DFT results

| Crystal | Space group | Functional | Result | expt. |
|---|---|---|---|---|
| triclinic IrAu3OF4 | P-1 | r²SCAN | mass density 10.63 g/cm^3; energy above the lowest-energy combination of other phases 40 meV atom⁻¹; E_coh 3.56 eV per atom; D(E_F) 0.15 per eV per atom | - |
| monoclinic AlN2O6F | C2/c | r2SCAN+rVV10 | mass density 2.53 g/cm^3; energy above the lowest-energy combination of other phases -3 meV atom⁻¹; E_coh 4.37 eV per atom | - |
| rhombohedral NbAl3O6 | R-3m | r²SCAN | mass density 4.66 g/cm^3; energy above the lowest-energy combination of other phases 319 meV atom⁻¹; E_coh 6.23 eV per atom; D(E_F) 0.17 per eV per atom | - |
| orthorhombic Al5O3N3 | Pmm2 | r²SCAN | mass density 3.01 g/cm^3; energy above the lowest-energy combination of other phases 117 meV atom⁻¹; E_coh 5.99 eV per atom | - |
| orthorhombic Mo2Cu2O5 | Pmma | r²SCAN | mass density 5.73 g/cm^3; energy above the lowest-energy combination of other phases 88 meV atom⁻¹; E_coh 5.25 eV per atom; D(E_F) 0.21 per eV per atom | - |
| orthorhombic Ta2ON2 | Cmc2_1 | r²SCAN | mass density 11.81 g/cm^3; energy above the lowest-energy combination of other phases 24 meV atom⁻¹; E_coh 7.49 eV per atom | - |
| monoclinic Mo3SnSiN5 | P2/m | r2SCAN+rVV10 | mass density 6.84 g/cm^3; energy above the lowest-energy combination of other phases 68 meV atom⁻¹; E_coh 5.73 eV per atom; D(E_F) 0.20 per eV per atom | - |
| ScBO3 | P-1 | r²SCAN | mass density 3.68 g/cm^3; E_coh 6.84 eV per atom | ScBO3 (calcite type, R-3c): density 3.45 g/cm³ |
| monoclinic Mo2Hf4La | Pm | r²SCAN | mass density 10.83 g/cm^3; energy above the lowest-energy combination of other phases 72 meV atom⁻¹; E_coh 5.81 eV per atom; D(E_F) 0.67 per eV per atom | - |
| monoclinic MoMnLiO4F | Cc | r²SCAN | mass density 3.66 g/cm^3; E_coh 5.20 eV per atom | - |
| monoclinic Zr2ThSe3S3 | C2/m | r2SCAN+rVV10 | mass density 5.44 g/cm^3; E_coh 5.72 eV per atom | - |
| orthorhombic Ti3LaO6 | P2_12_12_1 | r2SCAN+U | mass density 5.20 g/cm^3; energy above the lowest-energy combination of other phases 19 meV atom⁻¹ | - |
| Zn2In2NbN5 | P21 | r²SCAN | mass density 6.34 g/cm^3; energy above the lowest-energy combination of other phases 15 meV atom⁻¹; E_coh 4.21 eV per atom | - |
| hexagonal SrO (strontium oxide) | P6_3/mmc | r²SCAN | mass density 4.24 g/cm^3; energy above the lowest-energy combination of other phases 86 meV atom⁻¹; E_coh 5.21 eV per atom | SrO (Fm-3m): cohesive energy 5.2 eV per atom (atomization enthalpy at 298 K, from measured heats, thermochemical cycle); SrO (cubic, Fm-3m): density 4.99 g/cm³ (single crystal, 300 K) |
| Cu2SnO5 | C2/c | r2SCAN+rVV10 | mass density 6.41 g/cm^3; energy above the lowest-energy combination of other phases 136 meV atom⁻¹; E_coh 4.26 eV per atom | - |
| orthorhombic MoZr3N5 | Pmc2_1 | r²SCAN | mass density 6.91 g/cm^3; energy above the lowest-energy combination of other phases 59 meV atom⁻¹; E_coh 6.66 eV per atom; D(E_F) 0.18 per eV per atom | - |
| orthorhombic Mg3TeS2 | Cmc2_1 | r2SCAN+rVV10 | mass density 2.86 g/cm^3; energy above the lowest-energy combination of other phases 51 meV atom⁻¹; E_coh 3.78 eV per atom | - |
| tetragonal TiCo3S5 | I-4 | r2SCAN+rVV10 | mass density 4.37 g/cm^3; energy above the lowest-energy combination of other phases 84 meV atom⁻¹; E_coh 4.70 eV per atom; D(E_F) 0.16 per eV per atom | - |
| tetragonal In2CrTi5 | I4/mcm | r²SCAN | mass density 6.01 g/cm^3; energy above the lowest-energy combination of other phases 99 meV atom⁻¹; E_coh 4.05 eV per atom; D(E_F) 0.76 per eV per atom | - |
| hexagonal NiTaB | P-62m | r²SCAN | mass density 12.73 g/cm^3; energy above the lowest-energy combination of other phases 72 meV atom⁻¹; E_coh 6.87 eV per atom; D(E_F) 0.27 per eV per atom | - |
| monoclinic Fe2Ni2BaN4 | C2/c | r²SCAN | mass density 5.49 g/cm^3; energy above the lowest-energy combination of other phases 85 meV atom⁻¹; E_coh 4.69 eV per atom; D(E_F) 0.37 per eV per atom | - |
| tetragonal Cu4BiO4 | P4/nmm | r2SCAN+rVV10 | mass density 6.89 g/cm^3; energy above the lowest-energy combination of other phases 142 meV atom⁻¹; E_coh 4.07 eV per atom; D(E_F) 0.39 per eV per atom | - |
| ε-iron oxyhydroxide | - | r2SCAN+U | mass density 4.43 g/cm^3; energy above the lowest-energy combination of other phases 6 meV atom⁻¹ | FeO(OH) (goethite, Pnma): density 4.26 g/cm³ (X-ray density) |
| orthorhombic VHfAg2O5 | Pna2_1 | r2SCAN+U | mass density 7.19 g/cm^3; energy above the lowest-energy combination of other phases 161 meV atom⁻¹ | - |